Computed values

According to r2SCAN meta-GGA, an O atom (neighbours In at 2.08 Å (which has 5 O), In at 2.09 Å (6 O), In at 2.21 Å (5 O); 3.61 Å from the defect) at an O vacancy (charge 0; the missing O was bonded to 3 In; nearest metals In at 1.9 Å, In at 2.4 Å, In at 3.1 Å, In at 3.7 Å and In at 3.8 Å) in In2O3 in the amorphous phase (remark: not checked against measurements; a learned potential made the glass; the structure isn't a minimum in HSE06; it may ionize in a larger cell; includes a lasting rearrangement of the glass; with the core hole its sign may differ) has an initial-state ΔBE(O 1s) vs. the O mean in the defect-free film of -0.24 eV and an initial-state ΔBE(O 1s) vs. the same atom without the defect of -0.47 eV. According to r2SCAN meta-GGA, an O atom (bonded to 2 In and 1 Ga; 2.68 Å from the defect) at an O vacancy (charge 0; the missing O was bonded to 1 In, 1 Ga and 1 Zn; nearest metals In at 1.6 Å, Ga at 1.6 Å, Zn at 2.7 Å, Zn at 3.1 Å and Ga at 3.4 Å) in amorphous InGaZnO4 (remark: not checked against measurements; a learned potential made the glass; with the core hole its sign may differ) has an initial-state ΔBE(O 1s) vs. the O mean in the defect-free film of -0.56 eV and an initial-state ΔBE(O 1s) vs. the same atom without the defect of -0.14 eV. At the r2SCAN meta-GGA level, an O atom (bonded to 3 Ga; 3.88 Å from the defect) at interstitial H (charge -1; as H on metal; nearest metals Ga at 1.7 Å, Ga at 2.0 Å, Ga at 2.5 Å, Zn at 2.9 Å and Ga at 3.1 Å) in amorphous Ga-Zn mixed oxide with a molar Ga-to-Zn ratio of 5:1 (remark: not checked against measurements; a learned potential made the glass; usually not the lowest form at this charge; without the cell's charged background, about 0.2 eV higher per unit of positive charge; with the core hole its sign may differ) shows an initial-state ΔBE(O 1s) vs. the O mean in the defect-free film of 0.36 eV and an initial-state ΔBE(O 1s) vs. the same atom without the defect of -0.06 eV. At the r2SCAN meta-GGA level, an O atom (bonded to 2 In and 2 Zn; 3.25 Å from the defect) at interstitial H (charge -1; as H on metal; nearest metals Zn at 1.7 Å, In at 2.1 Å, Zn at 2.3 Å, Ga at 2.6 Å and In at 3.2 Å) in non-crystalline In–Ga–Zn oxide with [In]:[Ga]:[Zn] = 1:1:2 (remark: not checked against measurements; a learned potential made the glass; usually not the lowest form at this charge; without the cell's charged background, about 0.2 eV higher per unit of positive charge; with the core hole its sign may differ) shows an initial-state ΔBE(O 1s) vs. the O mean in the defect-free film of -0.44 eV and an initial-state ΔBE(O 1s) vs. the same atom without the defect of -0.03 eV. At the r2SCAN meta-GGA level, an O atom (bonded to 1 In, 1 Ga and 2 Zn; 3.23 Å from the defect) at interstitial H (charge -1; as a hydroxyl; nearest metals Zn at 2.4 Å, Ga at 2.5 Å, Ga at 2.6 Å, In at 2.8 Å and Ga at 2.8 Å) in amorphous In-Ga-Zn oxide (In:Ga:Zn = 2:1:2) (remark: not checked against measurements; a learned potential made the glass; the structure isn't a minimum in HSE06; it may ionize in a larger cell; metals trap two of the electrons, and in HSE06 such forms are almost never as stable as charge +1; includes a lasting rearrangement of the glass; without the cell's charged background, about 0.2 eV higher per unit of positive charge; with the core hole its sign may differ) shows an initial-state ΔBE(O 1s) vs. the O mean in the defect-free film of -0.01 eV and an initial-state ΔBE(O 1s) vs. the same atom without the defect of -0.25 eV. At the r2SCAN meta-GGA level, an O atom (bonded to 2 Ga and 1 Zn; 3.07 Å from the defect) at interstitial H (charge +1; as a hydroxyl; nearest metals Zn at 2.4 Å, Zn at 2.5 Å, Zn at 2.7 Å, Ga at 3.1 Å and Ga at 3.1 Å) in non-crystalline In–Ga–Zn oxide with [In]:[Ga]:[Zn] = 1:2:1 (remark: not checked against measurements; a learned potential made the glass; without the cell's charged background, about 0.2 eV higher per unit of positive charge; with the core hole its sign may differ) shows an initial-state ΔBE(O 1s) vs. the O mean in the defect-free film of -0.38 eV and an initial-state ΔBE(O 1s) vs. the same atom without the defect of 0.08 eV. At the r2SCAN meta-GGA level, an O atom (neighbours Ga at 1.89 Å (which has 5 O), In at 2.06 Å (6 O), In at 2.25 Å (5 O)) in amorphous In-Ga-Zn oxide (In:Ga:Zn = 2:2:1) (defect-free, quenched sample 6) (remark: not checked against measurements; a learned potential made the glass) shows an initial-state ΔBE(O 1s) vs. the O mean in the defect-free film of -0.10 eV. At the r2SCAN meta-GGA level, an O atom (bonded to 1 In and 3 Zn; 3.58 Å from the defect) at interstitial H (charge -1; as H on metal; nearest metals Zn at 1.7 Å, Zn at 1.7 Å, Zn at 2.6 Å, In at 3.0 Å and Zn at 3.1 Å) in amorphous In-Zn mixed oxide with a molar In-to-Zn ratio of 1:3 (remark: not checked against measurements; a learned potential made the glass; usually not the lowest form at this charge; includes a lasting rearrangement of the glass; without the cell's charged background, about 0.2 eV higher per unit of positive charge; with the core hole its sign may differ) shows an initial-state ΔBE(O 1s) vs. the O mean in the defect-free film of 0.46 eV and an initial-state ΔBE(O 1s) vs. the same atom without the defect of 0.16 eV. According to r2SCAN meta-GGA, an O atom (neighbours Zn at 1.92 Å (which has 4 O), In at 2.15 Å (5 O), In at 2.39 Å (6 O), In at 2.41 Å (6 O)) in amorphous In-Zn mixed oxide with a molar In-to-Zn ratio of 1:1 (defect-free, quenched sample 4) (remark: not checked against measurements; a learned potential made the glass) has an initial-state ΔBE(O 1s) vs. the O mean in the defect-free film of -0.27 eV. At the r2SCAN meta-GGA level, an O atom (neighbours Ga at 1.83 Å (which has 4 O), Zn at 2.05 Å (4 O), Zn at 2.20 Å (4 O), In at 2.24 Å (5 O); 3.28 Å from the defect) at an O vacancy (charge +2; the missing O was bonded to 1 Ga and 3 Zn; nearest metals Zn at 2.1 Å, Zn at 2.4 Å, Ga at 2.5 Å, Ga at 2.9 Å and Zn at 3.2 Å) in non-crystalline In–Ga–Zn oxide with [In]:[Ga]:[Zn] = 1:3:6 (remark: not checked against measurements; a learned potential made the glass; the structure isn't a minimum in HSE06; includes a lasting rearrangement of the glass; without the cell's charged background, about 0.2 eV higher per unit of positive charge; with the core hole its sign may differ) shows an initial-state ΔBE(O 1s) vs. the O mean in the defect-free film of 0.27 eV and an initial-state ΔBE(O 1s) vs. the same atom without the defect of 0.70 eV. At the r2SCAN meta-GGA level, an O atom (bonded to 2 In and 1 Ga; 3.27 Å from the defect) at interstitial H (charge -1; as a hydroxyl; nearest metals Zn at 2.4 Å, Zn at 2.6 Å, Ga at 2.7 Å, In at 2.8 Å and In at 2.8 Å) in amorphous In-Ga-Zn oxide (In:Ga:Zn = 4:2:3) (remark: not checked against measurements; a learned potential made the glass; metals trap two of the electrons, and in HSE06 such forms are almost never as stable as charge +1; without the cell's charged background, about 0.2 eV higher per unit of positive charge; with the core hole its sign may differ) shows an initial-state ΔBE(O 1s) vs. the O mean in the defect-free film of -0.33 eV and an initial-state ΔBE(O 1s) vs. the same atom without the defect of 0.02 eV. At the r2SCAN meta-GGA level, an O atom (bonded to 3 Ga; 3.59 Å from the defect) at an O vacancy holding two H (charge +2; as one H on metal and a hydroxyl; the missing O was bonded to 3 Ga; nearest metals Ga at 1.8 Å, Ga at 1.9 Å, Ga at 2.2 Å, Ga at 2.8 Å and Ga at 2.9 Å) in Ga2O3 in the amorphous phase (remark: not checked against measurements; a learned potential made the glass; without the cell's charged background, about 0.2 eV higher per unit of positive charge; with the core hole its sign may differ) shows an initial-state ΔBE(O 1s) vs. the O mean in the defect-free film of 0.13 eV and an initial-state ΔBE(O 1s) vs. the same atom without the defect of 0.18 eV. According to r2SCAN meta-GGA, an O atom (bonded to 1 In and 3 Zn; 2.87 Å from the defect) at an O vacancy holding one H (charge -1; as H on metal; the missing O was bonded to 4 Zn; nearest metals Zn at 1.8 Å, Zn at 1.9 Å, Zn at 2.4 Å, Zn at 2.6 Å and Zn at 3.2 Å) in amorphous In-Zn mixed oxide with a molar In-to-Zn ratio of 1:5 (remark: not checked against measurements; a learned potential made the glass; it may ionize in a larger cell; metals trap two of the electrons, and in HSE06 such forms are almost never as stable as charge +1; without the cell's charged background, about 0.2 eV higher per unit of positive charge; with the core hole its sign may differ) has an initial-state ΔBE(O 1s) vs. the O mean in the defect-free film of 0.76 eV and an initial-state ΔBE(O 1s) vs. the same atom without the defect of 0.12 eV. According to r2SCAN meta-GGA, an O atom (neighbours Zn at 1.94 Å (which has 4 O), In at 2.08 Å (5 O), In at 2.13 Å (5 O); 2.63 Å from the defect) at an O vacancy holding two H (charge 0; as two H on metals; the missing O was bonded to 4 In; nearest metals In at 1.9 Å, In at 2.2 Å, In at 2.4 Å, In at 2.4 Å and Ga at 3.4 Å) in non-crystalline In–Ga–Zn oxide with [In]:[Ga]:[Zn] = 3:1:2 (remark: not checked against measurements; a learned potential made the glass; with the core hole its sign may differ) has an initial-state ΔBE(O 1s) vs. the O mean in the defect-free film of -0.48 eV and an initial-state ΔBE(O 1s) vs. the same atom without the defect of -0.60 eV. According to r2SCAN meta-GGA, an O atom (bonded to 3 In and 1 Ga; 2.74 Å from the defect) at interstitial H (charge +1; as a hydroxyl; nearest metals Ga at 2.4 Å, In at 2.6 Å, Zn at 2.6 Å, Ga at 2.8 Å and In at 3.1 Å) in amorphous In-Ga-Zn oxide (In:Ga:Zn = 3:2:1) (remark: not checked against measurements; a learned potential made the glass; without the cell's charged background, about 0.2 eV higher per unit of positive charge; with the core hole its sign may differ) has an initial-state ΔBE(O 1s) vs. the O mean in the defect-free film of -0.10 eV and an initial-state ΔBE(O 1s) vs. the same atom without the defect of 0.05 eV. At the r2SCAN meta-GGA level, an O atom (bonded to 1 Ga and 2 Zn; to 1 Ga and 3 Zn without the defect; 2.98 Å from the defect) at interstitial H (charge -1; as a hydroxyl; nearest metals Ga at 2.3 Å, Zn at 2.4 Å, Ga at 2.7 Å, Ga at 2.8 Å and Zn at 2.9 Å) in amorphous Ga-Zn mixed oxide with a molar Ga-to-Zn ratio of 1:2 (remark: not checked against measurements; a learned potential made the glass; metals trap two of the electrons, and in HSE06 such forms are almost never as stable as charge +1; without the cell's charged background, about 0.2 eV higher per unit of positive charge; with the core hole its sign may differ) shows an initial-state ΔBE(O 1s) vs. the O mean in the defect-free film of -0.62 eV and an initial-state ΔBE(O 1s) vs. the same atom without the defect of -1.66 eV. According to r2SCAN meta-GGA, an O atom (bonded to 1 In and 3 Ga; 2.82 Å from the defect) at interstitial H (charge -1; as H on metal; nearest metals Ga at 1.6 Å, Ga at 2.2 Å, Ga at 3.2 Å, Ga at 3.3 Å and In at 3.4 Å) in non-crystalline In–Ga–Zn oxide with [In]:[Ga]:[Zn] = 1:4:1 (remark: not checked against measurements; a learned potential made the glass; usually not the lowest form at this charge; includes a lasting rearrangement of the glass; without the cell's charged background, about 0.2 eV higher per unit of positive charge; with the core hole its sign may differ) has an initial-state ΔBE(O 1s) vs. the O mean in the defect-free film of 0.58 eV and an initial-state ΔBE(O 1s) vs. the same atom without the defect of -0.08 eV. At the r2SCAN meta-GGA level, an O atom (bonded to 3 In and 1 Ga; 2.80 Å from the defect) at an O vacancy holding one H (charge -1; as H on metal; the missing O was bonded to 1 In and 2 Ga; nearest metals Ga at 1.7 Å, Ga at 1.9 Å, In at 2.0 Å, In at 3.2 Å and Ga at 3.2 Å) in amorphous In-Ga mixed oxide with a molar In-to-Ga ratio of 3:1 (remark: not checked against measurements; a learned potential made the glass; it may ionize in a larger cell; metals trap two of the electrons, and in HSE06 such forms are almost never as stable as charge +1; without the cell's charged background, about 0.2 eV higher per unit of positive charge; with the core hole its sign may differ) shows an initial-state ΔBE(O 1s) vs. the O mean in the defect-free film of 0.26 eV and an initial-state ΔBE(O 1s) vs. the same atom without the defect of -0.16 eV. According to r2SCAN meta-GGA, an O atom (bonded to 2 In and 2 Zn; 2.39 Å from the defect) at an O vacancy (charge 0; the missing O was bonded to 2 In, 1 Ga and 1 Zn; nearest metals Zn at 1.4 Å, In at 2.3 Å, In at 2.4 Å, Ga at 2.4 Å and Zn at 3.5 Å) in non-crystalline In–Ga–Zn oxide with [In]:[Ga]:[Zn] = 2:1:1 (remark: not checked against measurements; a learned potential made the glass; it may ionize in a larger cell; with the core hole its sign may differ) has an initial-state ΔBE(O 1s) vs. the O mean in the defect-free film of 0.40 eV and an initial-state ΔBE(O 1s) vs. the same atom without the defect of 0.54 eV. At the r2SCAN meta-GGA level, an O atom (bonded to 1 Ga and 2 Zn; 3.67 Å from the defect) at an O vacancy (charge +2; the missing O was bonded to 1 Ga and 3 Zn; nearest metals Zn at 2.3 Å, Zn at 2.4 Å, Ga at 2.7 Å, Zn at 2.7 Å and Zn at 3.2 Å) in amorphous Ga-Zn mixed oxide with a molar Ga-to-Zn ratio of 1:5 (remark: not checked against measurements; a learned potential made the glass; without the cell's charged background, about 0.2 eV higher per unit of positive charge; with the core hole its sign may differ) shows an initial-state ΔBE(O 1s) vs. the O mean in the defect-free film of -0.09 eV and an initial-state ΔBE(O 1s) vs. the same atom without the defect of 0.03 eV. At the r2SCAN meta-GGA level, an O atom (bonded to 3 In and 1 Zn; 2.88 Å from the defect) at an O vacancy holding one H (charge -1; as H on metal; the missing O was bonded to 3 In; nearest metals Ga at 1.6 Å, In at 2.1 Å, In at 2.1 Å, In at 2.2 Å and In at 3.9 Å) in non-crystalline In–Ga–Zn oxide with [In]:[Ga]:[Zn] = 10:1:1 (remark: not checked against measurements; a learned potential made the glass; it may ionize in a larger cell; metals trap two of the electrons, and in HSE06 such forms are almost never as stable as charge +1; without the cell's charged background, about 0.2 eV higher per unit of positive charge; with the core hole its sign may differ) shows an initial-state ΔBE(O 1s) vs. the O mean in the defect-free film of 0.25 eV and an initial-state ΔBE(O 1s) vs. the same atom without the defect of -0.02 eV. At the r2SCAN meta-GGA level, an O atom (bonded to 2 In, 1 Ga and 1 Zn; 2.85 Å from the defect) at interstitial H (charge -1; as H on metal; nearest metals Zn at 1.7 Å, In at 2.0 Å, In at 2.6 Å, Zn at 3.0 Å and Ga at 3.1 Å) in non-crystalline In–Ga–Zn oxide with [In]:[Ga]:[Zn] = 5:1:6 (remark: not checked against measurements; a learned potential made the glass; usually not the lowest form at this charge; without the cell's charged background, about 0.2 eV higher per unit of positive charge; with the core hole its sign may differ) shows an initial-state ΔBE(O 1s) vs. the O mean in the defect-free film of 0.79 eV and an initial-state ΔBE(O 1s) vs. the same atom without the defect of 0.17 eV.